Simulation summary

GGA-PBE gives a sheet of WSSe (-1.5% biaxial strain in its plane) (remark: doubtful) an electron affinity of 3.97 eV.
DFT-LDA predicts that a sheet of ZrSnS4 (-1% biaxial strain in its plane) has an electron affinity of 6.46 eV.
r²SCAN gives a sheet of PbSb2Te4 an electron affinity of 4.25 eV.
GGA-PBE predicts that a freestanding sheet of GeSSe (remark: doubtful) has an electron affinity of 5.93 eV.
GGA-PBEsol gives a freestanding sheet of W₂S₃Se (remark: doubtful) an electron affinity of 3.90 eV.
GGA-PBEsol predicts that a freestanding sheet of InTe has an electron affinity of 3.87 eV.
GGA-PBEsol predicts that a freestanding sheet of CdPb₃O₄ (remark: doubtful) has an electron affinity of 2.33 eV.
GGA-PBE gives a freestanding sheet of CdI₂ an electron affinity of 3.68 eV.
GGA-PBEsol gives a freestanding sheet of Sn₂S₃Se (remark: doubtful) an electron affinity of 5.18 eV.
HSE predicts that a freestanding sheet of ZrSe₂ has an electron affinity of 4.95 eV.
RPBE predicts that a freestanding sheet of W₂Se₃Te (in-plane εxx = εyy = +0.8%) (remark: doubtful) has an electron affinity of 3.32 eV.
HSE06@PBE predicts that a sheet of NbS2I2 has an electron affinity of 3.46 eV.
HSE06@PBE gives a freestanding sheet of SnSSe (remark: doubtful) an electron affinity of 5.21 eV.
HSE gives a sheet of InGaSSe an electron affinity of 4.34 eV.
HSE06@PBE gives a freestanding sheet of PbHgBr₄ an electron affinity of 4.39 eV.
DFT-LDA predicts that a sheet of SnGeS2 (-0.75% uniaxial strain in its plane, at right angles to a shortest lattice vector) has an electron affinity of 4.11 eV.